crystal, method, remark, Ea relative to separately adsorbed reactants [eV]
surface reaction HI* + O* → OH* + I* on the Mo(110) surface, RPBE//rev-vdW-DF2, -, 0.18
reaction between surface-bound ZnF and H that leaves Zn and HF adsorbed on the (0001) plane of ruthenium, RPBE//rev-vdW-DF2, "the saddle is only one stage's, and another may be higher; DFT didn't follow the whole path", 1.21
elementary step CHCHCHCHC(C)O* + O* → CCHCHCHC(C)O* + OH* on Ir(211), optB88-vdW//rev-vdW-DF2, the same calculation in rev-vdW-DF2 missed its lab check; a much lower path may exist, 1.96
elementary step Rh(CH2CHCH2)2* + H* → Rh(CH2CHCH2)* + CH3CHCH2* on Rh(111), r2SCAN+rVV10//rev-vdW-DF2, "the same calculation in rev-vdW-DF2 missed its lab check; the saddle is only one stage's, and another may be higher; DFT didn't follow the whole path; the slab's lower magnetic state isn't used", 0.99